r2SCAN+rVV10 predicts that Na8I3Br4 in No. 12 has a ρλ product along the least favorable axis of 562 ×10⁻¹⁶ Ω m² and a spin polarization P of the electric current of -17 %.